Simulation summary

Q: What does r2SCAN+rVV10 give for hole self-trapping in triclinic C9H8O4S [P-1] (remark: no self-trapped carrier was found)?
A: The trapping energy is 0.00 eV.

Task: estimate the hybrid DFT (HSE06) result for trigonal CsNO3(11-20) surface [P3_1] (terminated by O over 2 O and Cs3N3O2, from the bulk band edges).
Answer: ionization potential (IP) 7.2 eV

Task: estimate the DFT (r2SCAN) result for Pu2C3-type La2C3(100) surface (terminated by a half-occupied layer of C over La2C).
Answer: WF 2.4 eV

Q: What does DFT (r2SCAN) give for cubic Mn3ZnC(100) surface [Pm-3m] (terminated by MnZn over Mn2C and, on the other side, terminated by Mn2C over MnZn)?
A: The average surface energy of the two slab faces is 1.68 J m-2 and the average of the principal surface stresses (mean of both faces, tension positive) is 1.6 N/m.

Q: What does DFT (r2SCAN) give for the (10-10) surface of TiPdAl [P63/mmc] (ending in PdAl over 2 Ti)?
A: The average surface energy of the two slab faces is 2.07 J m-2 and the average of the principal surface stresses (mean of both faces, tension positive) is 3.2 N/m.

Q: What does DFT (r2SCAN) give for the (010) surface of Fe3N2 [Pbcm] (ending in half a plane of N over Fe2N)?
A: The shift of the outer N atoms toward the vacuum, relative to the slab midplane is -0.57 angstrom.

Q: What does DFT (r2SCAN) give for FeB-type YPt(100) surface [Pnma] (terminated by Pt over Y)?
A: The shift of the outer Pt atoms toward the vacuum, relative to the slab midplane is -0.23 angstrom.

Task: estimate the DFT (r2SCAN) result for tetragonal EuRu2Ge2(001) surface [I4/mmm] (terminated by a half-occupied layer of Eu over Ge).
Answer: WF 2.5 eV

Q: What does hybrid DFT (HSE06) give for a vanadium antisite on the Bi site in tetragonal scheelite BiVO4?
A: The charge-state transition level (+2/+1) referenced to the VBM is 0.76 eV, the charge-state transition level (+2/+1) under the CBM is 2.53 eV, the charge-state transition level (+1/0) referenced to the VBM is 1.33 eV, the charge-state transition level (+1/0) under the CBM is 1.95 eV, the charge-state transition level (0/-1) referenced to the VBM is 2.29 eV and the charge-state transition level (0/-1) under the CBM is 0.99 eV.

Q: What does hybrid DFT (HSE06) give for substitutional Si on the B site (Si_B) in wurtzite BP?
A: The charge-state transition level (+1/0) referenced to the VBM is 1.65 eV and the charge-state transition level (+1/0) under the CBM is 0.06 eV.

Task: estimate the DFT (r2SCAN) result for orthorhombic ReAl6(110) surface [Cmcm] (terminated by Al over 2 Al).
Answer: direction-averaged surface stress (tensile positive) 0.3 N/m

Task: estimate the hybrid DFT (HSE06) result for migration of the C interstitial in rutile TiO2 (net charge +4) (remark: this method missed its lab check).
Answer: migration energy along the [0 0 1] direction 0.85 eV

Q: What does hybrid DFT (HSE06) give for interstitial H in AgNb3O8 [Ibam] (remark: further charges may be stable)?
A: The charge-state transition level (+1/0) referenced to the VBM is 2.68 eV and the charge-state transition level (+1/0) under the CBM is 0.36 eV.

Task: estimate the hybrid DFT (HSE06) result for substitutional Ge on the Al site neighboring substitutional N on the O site (Ge_Al–N_O) in alpha-Al2O3 [R-3c].
Answer: metastable charge-state transition level (+3/+2) referenced to the VBM 0.49 eV, metastable charge-state transition level (+3/+2) under the CBM 7.62 eV, metastable charge-state transition level (0/-1) referenced to the VBM 6.57 eV, metastable charge-state transition level (0/-1) under the CBM 1.54 eV, metastable charge-state transition level (-1/-2) referenced to the VBM 6.28 eV and metastable charge-state transition level (-1/-2) under the CBM 1.83 eV

Q: What does DFT (r2SCAN) give for the (110) surface of BiGa2S4 [P4/nnc] (ending in half a plane of Bi over S)?
A: The specific surface energy is 0.3 J m-2.

Q: What does r2SCAN with HSE06 band edges give for a Bi antisite on the Ca site (Bi_Ca) in orthorhombic Ca2BiVO6 [Cmc2_1]?
A: The zero-phonon transition energy for hole capture by the q = 0 defect is 3.05 eV, the structural relaxation energy after a defect of charge 0 captures a hole is 0.93 eV, the average vibrational quantum for hole capture by a center of charge 0 is 78 meV, the lower bound on the electron–phonon coupling strength (Huang–Rhys S) for hole capture at defect charge 0 is 12.0, the classical barrier ΔE_b for non-radiative hole capture in the 0 charge state is 1.22 eV and the PL peak position for radiative hole capture by the 0 charge state is 2.13 eV.

Q: What does r2SCAN with HSE06 band edges give for a vacancy on the Co sublattice (V_Co) in orthorhombic CoGeTe [Pbca] (optimal growth conditions for forming the defect)?
A: The E_form (E_F at midgap) is 1.86 eV.

Q: What does DFT (r2SCAN) give for the (100) surface of TbIr4B4 [P42/n] (ending in Tb over Ir and, on the other side, ending in Ir over IrB)?
A: The average surface energy of the two slab faces is 1.90 J m-2 and the average of the principal surface stresses (mean of both faces, tension positive) is -2.1 N/m.

Task: estimate the hybrid DFT (HSE06) result for substitutional B on the O site (B_O) in cubic Y2O3 (remark: further charges may be stable).
Answer: PL band width W(300 K) for hole capture by the +2 state 0.62 eV

Task: estimate the r2SCAN+rVV10 with HSE06 band edges result for C on P's site in K5AuP2 [P63/mmc].
Answer: charge-state transition level (+1/0) referenced to the VBM 0.60 eV and charge-state transition level (+1/0) under the CBM 0.63 eV

Task: estimate the DFT (r2SCAN) result for the (100) surface of A15 Mo3Pt [Pm-3n] (ending in half a plane of Mo over Mo2Pt).
Answer: WF 4.5 eV

Task: estimate the hybrid DFT (HSE06) result for a random solid solution of Ti2V2O7 [P1].
Answer: calculated E_gap 2.0 eV

Task: estimate the hybrid DFT (HSE06) result for a random alloy of ZrSe1.875S1.125 [P21/m].
Answer: band gap to the lowest conduction band at (0.5, 0, −0.5) on the Brillouin zone boundary 1.51 eV and band gap to the lowest conduction band at (0, 0, 0.5) on the Brillouin zone boundary 1.52 eV

Q: What does hybrid DFT (HSE06) give for the (100) surface of BaSr3O4 [Pm-3m] (ending in BaSrO2 over Sr2O2, from the bulk band edges)?
A: The ionization potential (IP) is 3.4 eV.